* indium gallium aluminum phosphide (InGa2Al3P6) (Cm): PBE (remark: doubtful: it includes the strain energy of another functional's geometry) formation energy from the elements -0.48 eV/atom
* potassium zinc phosphide (K4ZnP2) (R-3m), (11-20)-oriented surface, 11.3 Å thick film: PBE computed lowest direct band-gap energy E_dir 0.573 eV
* Li-Zn-Sn compound Li3ZnSn (R3m), (11-20)-oriented surface, 6.8 Å thick film: PBEsol work function Φ 3.66 eV
* InGaSe2 (P-3m1), sheet, 1 layer: PET-OMat-S+D3(BJ) (machine-learned potential) formation energy from the elements -0.44 eV/atom
* Ga4Te2SeS, sheet: PBEsol (remark: doubtful) valence band maximum below the vacuum level 4.90 eV
* L12 FeNi3 (Pm-3m): LDA magnetization M 1.14 Bohr magnetons per atom; vs measured: saturation moment per atom = 1.2 μB (Cu3Au type, 0 K, ordered state)
* V6FeNi (Pm-3), Ga substituting for Fe, 1 in 4: WC electronic density of states near the Fermi level (within about 0.4 eV) 1.130 states/eV per atom
* B27 TiSi(001) surface, 5.0 Å thick film: PBEsol avg. NN distance r_NN 2.455 Å, film thickness measured between the outermost atomic centers 4.302 Å, minimum distance between any two atoms 2.372 Å
* Ga3AsSb2(010) surface (Imm2), 19.3 Å thick film: PBEsol+D3(BJ) (remark: doubtful: it includes the strain energy of another functional's geometry) γ_surf 0.82 J/m^2
* Ga4In2N3As3 (P3m1), neutral arsenic antisite on the indium site (3-fold site), cell size N_atoms = 36: WC electronic density of states near the Fermi level (within about 0.4 eV) 0.173 states/eV per atom
* aluminum antimonide (AlSb), (110)-oriented surface, 19.8 Å thick film: SevenNet-0 (machine-learned potential) γ_surf 0.46 J/m^2
* SrCaCu3O5 (Imm2): PBEsol (remark: doubtful) electronic density of states near the Fermi level (within about 0.4 eV) 0.442 states/eV per atom
* GeSi5 (Imm2): r²SCAN (remark: doubtful: it includes the strain energy of another functional's geometry) formation energy from the elements 0.01 eV/atom
* GaInPSb(11-20) surface (R3m), 8.4 Å thick film: PBEsol valence band maximum below the vacuum level 4.83 eV
* LaY2NbO7 (Cmcm): SevenNet-0+D3(BJ) (machine-learned potential) Voigt–Reuss–Hill shear modulus 73.16 GPa, modulus of elasticity (Hill average) 185.8 GPa, highest phonon frequency at q = 0 for the cell used in the calculation 798.7 cm⁻¹
* gallium indium nitride (Ga3InN4) (Cm), (010)-oriented surface, 8.3 Å thick film: PBE avg. NN distance r_NN 1.947 Å, film thickness measured between the outermost atomic centers 6.945 Å, minimum distance between any two atoms 1.857 Å
* RuAsN (Pmn21), (100) surface, 5.7 Å film: PBEsol electronic density of states near the Fermi level (within about 0.2 eV) 0.379 states/eV per atom
* SnGeSi14 (R3): GFN1-xTB (tight binding) K_0 78 GPa
* monoclinic HfO2 (P21/c), neutral oxygen vacancy (4-fold site), cell size N_atoms = 24: HSE06 computed widest DOS gap near the Fermi level E_F 2.701 eV, computed energy gap between occupied and unoccupied states 2.343 eV; vs measured: undoped HfO2 (monoclinic, P21/c): band gap = 5.7 eV
* Re2YSiC (Cmcm): PBE computed energy gap 0.00 eV
* wurtzite InN (P63mc), (10-10) surface, 12.4 Å film: r²SCAN avg. NN distance r_NN 2.114 Å, film thickness measured between the outermost atomic centers 10.25 Å, minimum distance between any two atoms 2.044 Å
* tin silicide (Sn3Si) (P-4m2): PET-OMat-S (machine-learned potential) volume per atom 32.2 A^3/atom
* bismuth scandium nitride (BiSc2N3) (Immm): PBE lattice parameter along the a axis 3.306 Å, b lattice parameter 4.805 Å, c 10.13 Å, theoretical density 7.032 g/cc, avg. NN distance r_NN 2.257 Å, minimum distance between any two atoms 2.189 Å
* V2Nb2CN3(010) surface (Cm), 4.6 Å thick film: PET-MAD-S 1.6 (machine-learned potential) γ_surf 2.83 J/m^2
* scandium lanthanum aluminum oxide (Sc2LaAlO6) (R3), cadmium incorporated on the aluminum sublattice, site fraction 1/4: PBE lattice parameter along the a axis 5.475 Å, c 14.57 Å, average nearest-neighbor distance at the 6-coordinate dopant site 2.349 Å, volume change per atom 2.720 %
* Mg3ZnO4 (P4/mmm), (110) surface, 10.7 Å film: PBE+D3(BJ) valence band maximum below the vacuum level 4.81 eV
* Ti2CO (R-3m), neutral C interstitial, 28-atom cell, from the pure elements: PBE (remark: doubtful: it includes the strain energy of another functional's geometry) ΔE_f 4.92 eV
* scandium silver sulfide (ScAgS2) (R3m), (11-20)-oriented surface, 5.5 Å thick film: PBEsol E_vac − E_CBM 4.09 eV
* ruthenium cobalt silicide (RuCo3Si4) (R3), aluminum incorporated on the silicon sublattice (next to 6 Co, 1 Ru and 6 Si), 6.25% Al doping: PBE (remark: doubtful) electronic density of states near the Fermi level (within about 0.4 eV) 0.501 states/eV per atom, spin polarisation near the Fermi level -32.98 %
* Pt-Cu compound PtCu5 (C2/m), (100)-oriented surface, 10.5 Å thick film: PBEsol electronic density of states near the Fermi level (within about 0.2 eV) 0.383 states/eV per atom
* hafnium zirconium vanadium nitride (HfZrVN3) (P-3m1): PBE electronic density of states near the Fermi level (within about 0.4 eV) 0.541 states/eV per atom
* NiCuAl2 (Imm2), (100) surface, 4.1 Å film: PBE (remark: doubtful) electronic density of states near the Fermi level (within about 0.2 eV) 0.640 states/eV per atom